Cd2SeTe(010) (space group Cm), 8.9 Å film | DFT (PBEsol) | ionization potential (IP): 5.52 eV
WAs (space group I41md) | MACE-MPA-0 (machine-learned potential) | atomic volume: 16.0 Å3/atom
Cd2Hg2Te5Zn(100) (space group I-4m2), 6.8 Å film | BEEF-vdW | electron affinity: 4.26 eV
SrPd2Ga (space group R-3m), neutral Sr vacancy (16-fold site), 48-atom cell | r²SCAN-L | density of states N(E) averaged over approximately EF ± 0.4 eV: 0.408 states/eV per atom
M'-type dysprosium tantalate(010), 5.4 Å film | DFT (PBEsol) (remark: not the ground state) | specific surface energy: 0.68 J/m²
C14 Mn2Nb(10-10), 12.4 Å film | DFT-LDA | density of states N(E) averaged over approximately EF ± 0.2 eV: 1.483 states/eV per atom
CsS2SeTi(100) (space group P-1), 21.5 Å film | GAM | electron affinity: 4.02 eV
Cu7Zn2(10-10) (space group P-62m), 12.0 Å film | DFT (PBEsol) | calculated band gap: 0.00 eV
AgF6Rb2Sc (space group Fm-3m), point defect Ag_Rb^{0}, 30-atom cell, from the pure elements | AM05 (remark: doubtful: it includes the strain energy of another functional's geometry) | defect formation enthalpy ΔHf: 4.82 eV
Mo2NiW3(010) (space group Amm2), 9.7 Å film | r²SCAN+rVV10 | vacuum work function: 4.27 eV
BiMg2O6Sc (space group R3), point defect Sb_Bi, 1 in 4 | mBEEF (remark: doubtful: it includes the strain energy of another functional's geometry) | substitution energy: -2.66 eV
Mo4S5Se2Te (space group Pm), sheet, 3 layers | DFT-LDA (remark: doubtful) | ionization potential (IP): 4.34 eV